Crystal & Space group & Case & Method & Remark & Result & expt. \\
\hline
Al4 As4 Ga1 In1 P2 & No. 8 & (100) in-plane biaxial strain of +3%, no out-of-plane cell relaxation & r2SCAN+D3(BJ)-ATM & - & one-third of the trace of the high-frequency dielectric tensor 9.144; long-wavelength refractive index n$_{∞}$ averaged over polarisation directions 3.024 & - \\
Cd4BeTe5 & R3m & -1% uniaxial strain along [0001] & PBEsol & doubtful & one-third of the trace of the high-frequency dielectric tensor 8.606; long-wavelength refractive index n$_{∞}$ averaged over polarisation directions 2.933 & - \\
YLuO3 & Pnma & +4.5% biaxial strain in the (001) plane & r2SCAN+D3(BJ)-ATM & - & one-third of the trace of the high-frequency dielectric tensor 4.123; long-wavelength refractive index n$_{∞}$ averaged over polarisation directions 2.031 & - \\
In2 P2 S2 Se1 Te5 & No. 1 & +1% strain applied along the [010] axis & PBEsol & doubtful & one-third of the trace of the high-frequency dielectric tensor 12.29; long-wavelength refractive index n$_{∞}$ averaged over polarisation directions 3.505 & - \\
KBr & Cmcm & - & PBEsol & - & one-third of the trace of the high-frequency dielectric tensor 2.225; long-wavelength refractive index n$_{∞}$ averaged over polarisation directions 1.492 & KBr (Fm-3m): electronic permittivity 2.432 (at 589 nm, at sodium D line, not extrapolated to infinite wavelength), refractive index 1.53 (infrared) \\
C2 K1 Pt1 Rb1 & No. 156 & - & PBEsol & doubtful & one-third of the trace of the high-frequency dielectric tensor 8.995; long-wavelength refractive index n$_{∞}$ averaged over polarisation directions 2.999 & - \\
Ag1 Cu2 Fr1 Se1 Te1 & No. 12 & (2+2) SL & r²SCAN & - & one-third of the trace of the high-frequency dielectric tensor 4.995; long-wavelength refractive index n$_{∞}$ averaged over polarisation directions 2.235 & - \\
O8 P2 Sr1 Zr1 & No. 12 & with the lattice vectors of SrZrAs$_{2}$O$_{8}$ & r2SCAN+D3(BJ)-ATM & - & one-third of the trace of the high-frequency dielectric tensor 2.871; long-wavelength refractive index n$_{∞}$ averaged over polarisation directions 1.694 & - \\
C7 Si5 Ti2 & No. 160 & - & PBEsol & doubtful & one-third of the trace of the high-frequency dielectric tensor 10.70; long-wavelength refractive index n$_{∞}$ averaged over polarisation directions 3.271 & - \\
cubic SrTiO3 & Pm-3m & - & r2SCAN+D3(BJ) & - & one-third of the trace of the high-frequency dielectric tensor 5.625; long-wavelength refractive index n$_{∞}$ averaged over polarisation directions 2.372; birefringence (n$_{e}$ − n$_{o}$) 0.000 & electronic permittivity 6.2 (from n squared), refractive index 2.38 (cubic perovskite, single crystal, n0); SrTiO3 (phase not stated): size of the birefringence 0.001 (single crystal, 99% 18O-substituted, ferroelectric, approximate low-temperature maximum, zero field, rotating analyzer) \\
Bi6 O12 W1 & No. 148 & +3% shear, axes [1-100] and [11-20] & r2SCAN+D3(BJ) & - & one-third of the trace of the high-frequency dielectric tensor 6.023; long-wavelength refractive index n$_{∞}$ averaged over polarisation directions 2.454 & - \\
C4 Cs2 K1 Pt2 Rb1 & No. 8 & - & PBEsol & doubtful & one-third of the trace of the high-frequency dielectric tensor 7.260; long-wavelength refractive index n$_{∞}$ averaged over polarisation directions 2.694 & - \\
O3 Pb2 & No. 14 & - & r²SCAN & - & one-third of the trace of the high-frequency dielectric tensor 6.519; long-wavelength refractive index n$_{∞}$ averaged over polarisation directions 2.553 & - \\
zinc-blende GaN & No. 216 & - & r2SCAN+D4 & - & one-third of the trace of the high-frequency dielectric tensor 5.454; long-wavelength refractive index n$_{∞}$ averaged over polarisation directions 2.335; birefringence (n$_{e}$ − n$_{o}$) 0.000 & electronic permittivity 5.35 (zinc blende, single crystal, 300 K), refractive index 2.5 (zincblende, at 413 nm) \\
Ta2O5 & Pmmn & - & r²SCAN & - & one-third of the trace of the high-frequency dielectric tensor 4.713; long-wavelength refractive index n$_{∞}$ averaged over polarisation directions 2.171 & Ta2O5 (phase not stated): electronic permittivity 4.84 (from refractive index squared), refractive index 2.24 (single crystal, at 514.5 nm) \\
CaSnF6 & Fm-3m & - & r²SCAN & - & one-third of the trace of the high-frequency dielectric tensor 1.837; long-wavelength refractive index n$_{∞}$ averaged over polarisation directions 1.355; birefringence (n$_{e}$ − n$_{o}$) 0.000 & - \\